Mo (Im-3m), Mn substituting for Mo, 1 in 32
functional: MACE-MPA-0 (machine-learned potential)
energy of substitution: 0.3 eV